Calculated properties

BiZnSrF in P4/nmm, (001)-plane biaxial strain: +1%; r2SCAN+SOC; strain energy 1.168 meV/atom; mean in-plane normal stress in the tension-positive convention 0.808 GPa
Ga2AlAg3S6 in P31c, ε_[11-20] = +2.4%, uniaxial; PBEsol; strain energy 2.253 meV/atom; uniaxial stress (tension positive) 1.519 GPa
BaAgN in C2/c, +2.4% uniaxial strain along [010], other dimensions held; r²SCAN; strain energy 3.020 meV/atom; uniaxial stress (tension positive) 1.967 GPa
In3Ga2AlP6 in Pm, +2.25% shear strain between [010] and [100]; PET-OMat-S (machine-learned potential); strain energy 1.857 meV/atom; shear component of the stress tensor 1.129 GPa
BiTiBaNaO6 in F-43m, (001)-plane biaxial strain: -1%; SevenNet-0+D3(BJ) (machine-learned potential); strain energy 2.598 meV/atom; mean in-plane normal stress in the tension-positive convention -3.121 GPa
Sr4Te3 in R-3m, ε_[1-100] = -0.8%, uniaxial; r2SCAN+D3(BJ)-ATM; strain energy 0.296 meV/atom; uniaxial stress (tension positive) -0.298 GPa
TiScNa2O4 in P2/m, (001)-plane biaxial strain: +1.6%; r²SCAN (remark: doubtful); strain energy 5.071 meV/atom
BiBa4O6 in R-3c, (10-10)-plane biaxial strain: -2.4%; MACE-MPA-0 (machine-learned potential); strain energy 9.375 meV/atom; mean in-plane normal stress in the tension-positive convention -3.283 GPa
ZrTi2Se5Te in P3m1, (0001)-plane biaxial strain: +1.5%; r2SCAN+rVV10; strain energy 3.785 meV/atom; mean in-plane normal stress in the tension-positive convention 1.853 GPa
ordered Sr0.75Ca0.25Se in Pm-3m, +1.12% shear deformation between [110] and [001]; CHGNet 0.3.0 (machine-learned potential); strain energy 0.107 meV/atom; shear component of the stress tensor 0.100 GPa
Al4Se4TeS in Pmm2, (100) biaxial strain, ε∥ = +3%, ε⊥ = 0; CHGNet 0.3.0 (machine-learned potential); strain energy 5.583 meV/atom; mean in-plane normal stress in the tension-positive convention 0.996 GPa
Hg2Mg2SSe3 in R3m, [1-100] axis strained by +1.5%, remaining dimensions unchanged; PET-OMAD-S (machine-learned potential); strain energy 1.333 meV/atom; uniaxial stress (tension positive) 1.077 GPa
BiBa2KO5 in Immm, (010)-plane biaxial strain: -1%; r²SCAN; strain energy 2.037 meV/atom; mean in-plane normal stress in the tension-positive convention -1.752 GPa
TaLi7O6 in R3, +1.5% shear deformation between [0001] and [11-20]; PET-OMat-S+D3(BJ) (machine-learned potential); strain energy 0.529 meV/atom; shear component of the stress tensor 1.251 GPa
In3NiMn2 in P4/mmm, (110) biaxial strain, ε∥ = +3%, ε⊥ = 0; SevenNet-0 (machine-learned potential); strain energy 14.49 meV/atom; mean in-plane normal stress in the tension-positive convention 4.120 GPa
hexagonal lanthanum oxysulfide, ε_[1-100] = -1%, uniaxial; r²SCAN; strain energy 0.821 meV/atom; uniaxial stress (tension positive) -1.236 GPa
Bi4InSe7 in P-3m1, (0001)-plane biaxial strain: -2%; rVV10; strain energy 4.466 meV/atom; mean in-plane normal stress in the tension-positive convention -1.244 GPa
CsCuBr3 (cesium copper tribromide) in I4/mmm, ε_[001] = +2.4%, uniaxial; MACE-MPA-0 (machine-learned potential); strain energy 0.998 meV/atom; uniaxial stress (tension positive) 0.376 GPa
C18H12Br4 in P-1, (001) biaxial strain, ε∥ = +2.4%, ε⊥ = 0; r2SCAN+D3(BJ); strain energy 0.850 meV/atom; mean in-plane normal stress in the tension-positive convention 0.413 GPa
CaAl2S4 (calcium thioaluminate) in I422, [100] axis strained by +1.6%, remaining dimensions unchanged; PET-OMAD-S (machine-learned potential); strain energy 0.892 meV/atom; uniaxial stress (tension positive) 0.836 GPa
GaNbO4 (gallium niobate) in C2/m, (001)-plane biaxial strain: +1.5%; MACE-MPA-0 (machine-learned potential); strain energy 5.106 meV/atom; mean in-plane normal stress in the tension-positive convention 4.057 GPa
CuAg7 in R-3m, (0001)-plane biaxial strain: -1%; MEAM (force field); strain energy 2.058 meV/atom; mean in-plane normal stress in the tension-positive convention -2.074 GPa
NiCo4 in Immm, (100)-plane biaxial strain: +1%; PBEsol (remark: doubtful); strain energy 2.864 meV/atom
AuAg2Pt3Mg6Ba3 in Fmm2, (010)-plane biaxial strain: +3%; r²SCAN; strain energy 10.70 meV/atom; mean in-plane normal stress in the tension-positive convention 2.283 GPa